DFT results

## Hg2Zn3Te5 (R3m)
WC results
calculated band gap Eg: 0.2 eV

## monoclinic ordered HgS0.6Se0.4 (Cm), +2.4% [010] uniaxial strain, lateral dimensions fixed
mBJ results
calculated band gap Eg: 0.3 eV